Calculated properties

| Crystal | Space group | System | Theory | Remark | Result | experiment |
|---|---|---|---|---|---|---|
| C28H18P6 | P-1 | - | LDA | doubtful | hole mass (harmonic mean over directions) 0.669 m_e | - |
| LiTiRhPb | No. 216 | - | LDA (VWN) | doubtful | hole mass (harmonic mean over directions) 0.971 m_e | - |
| C2H3AuClN | No. 11 | pressure: 0.5 GPa | optB86b-vdW | - | hole mass (harmonic mean over directions) 2.696 m_e | - |
| CsBaTeF | No. 129 | - | LMBJ | doubtful | hole mass (harmonic mean over directions) 1.674 m_e | - |
| In6AlPSb6 | No. 44 | - | HSE06 | doubtful: the gap is so narrow that the bands may be inverted | hole mass (harmonic mean over directions) 0.219 m_e | - |
| HoKSe2 | No. 166 | - | r2SCAN+SOC | - | hole mass (harmonic mean over directions) 0.411 m_e; largest spin moment on one atom 3.762 μB; largest orbital moment on one atom, in size 0.990 μB | - |
| cubic double perovskite Sr2AlNbO6 | - | - | r2SCAN+rVV10 | doubtful | hole mass (harmonic mean over directions) 1.154 m_e | - |
| BaAl2ZrO6 | No. 123 | - | PBEsol | - | hole mass (harmonic mean over directions) 1.871 m_e | - |
| C4H9NO4Se | No. 7 | - | r2SCAN+D3(BJ) | - | hole mass (harmonic mean over directions) 2.262 m_e | - |
| alpha-SnSe | No. 62 | [100], [010] shear strain component = +1.2% | r2SCAN+rVV10 | - | hole mass (harmonic mean over directions) 0.316 m_e; median energy of the optical transitions 3.129 eV; energy relative to the unstrained cell 0.200 meV/atom; shear stress 0.196 GPa | unstrained SnSe (orthorhombic, Pnma): hole mass = 0.15 m_e (density-of-states) |
| TiSHI | R3m | - | r2SCAN+D3(BJ) | - | hole mass (harmonic mean over directions) 1.506 m_e; median energy of the optical transitions 3.617 eV | - |
| Ga2Si2S5O | No. 8 | - | r2SCAN | - | hole mass (harmonic mean over directions) 0.735 m_e | - |
| CaBiSbB2O7 | No. 146 | - | TASK | - | hole mass (harmonic mean over directions) 2.801 m_e | - |
| MgHg3SeTe3 | No. 156 | - | AK13 | doubtful: the gap is so narrow that the bands may be inverted | hole mass (harmonic mean over directions) 0.134 m_e | - |
| Sr3TiSnO7 | No. 107 | - | PBEsol | - | hole mass (harmonic mean over directions) 1.398 m_e | - |
| corundum-type In2O3 | R-3c | +2.25% shear strain between [0001] and [1-100] | HSE06 | doubtful: two programs disagree under PBEsol | hole mass (harmonic mean over directions) 1.485 m_e | - |
| SnZrO3 | No. 38 | -0.5% (010) biaxial strain | GLLB-SC | - | hole mass (harmonic mean over directions) 0.600 m_e | - |
| C16H4Cl4N4 | P-1 | +0.5% biaxial strain in the (001) plane | r2SCAN+D3(BJ) | doubtful | hole mass (harmonic mean over directions) 1.546 m_e | - |
| Sn3O4 | P21/c | - | r2SCAN+rVV10 | - | hole mass (harmonic mean over directions) 2.459 m_e | - |
| MgHg2Zn2Te5 | C222 | - | PBEsol | doubtful: it relaxed to a cell whose proportions differ from the given one's by over 8% | hole mass (harmonic mean over directions) 0.107 m_e; energy relative to the I-4m2 order 0.919 meV/atom | - |
| C10H8N2S | No. 2 | pressure: 4.5 GPa | r2SCAN+D3(BJ)-ATM | - | hole mass (harmonic mean over directions) 2.504 m_e | - |
| SrSn3Ti4O12 | No. 38 | pressure: 8 GPa | PBEsol | - | hole mass (harmonic mean over directions) 0.533 m_e | - |
| beta-Be3N2 | - | +1.5% (0001) biaxial strain | rMS-RPBEl | - | hole mass (harmonic mean over directions) 0.758 m_e; energy relative to the unstrained cell 4.958 meV/atom; mean in-plane stress, positive in tension 7.817 GPa | - |
| beta-PbO | - | pressure: 2 GPa | r2SCAN+D3(BJ) | doubtful | hole mass (harmonic mean over directions) 1.950 m_e | - |
| SrLiAs | P63/mmc | - | r2SCAN+rVV10 | - | hole mass (harmonic mean over directions) 0.281 m_e | - |
| Sr2TeSe2 | I4/mmm | at 2 GPa | AM05 | - | hole mass (harmonic mean over directions) 0.483 m_e | - |
| CaPbTe2 | P4/mmm | on the lattice of CaSnTe2 | PBEsol | - | hole mass (harmonic mean over directions) 0.107 m_e; shear modulus (Hill average) 25.69 GPa; Young's modulus (Hill average) 65.78 GPa; elastic constant C11 87.26 GPa; elastic constant C12 54.76 GPa; elastic constant C13 11.24 GPa | - |
| Bi2TeO6 | Cmce | - | SG4 | - | hole mass (harmonic mean over directions) 2.698 m_e; median energy of the optical transitions 6.478 eV | - |
| CaC2 | No. 139 | +4.5% (001) biaxial strain, out-of-plane dimension fixed | optB88-vdW | - | hole mass (harmonic mean over directions) 2.472 m_e; energy relative to the unstrained cell 23.14 meV/atom; mean in-plane stress, positive in tension 4.610 GPa | - |
| In3Y4BN8 | No. 156 | pressure: 10 GPa | LAK | - | hole mass (harmonic mean over directions) 5.062 m_e | - |
| Li2SnTe3 | No. 9 | - | r2SCAN | - | hole mass (harmonic mean over directions) 0.464 m_e; energy relative to the Imm2 order -4.070 meV/atom | - |
| Mo2S3Te | - | sheet | r2SCAN | - | hole mass (harmonic mean over directions) 3.062 m_e | - |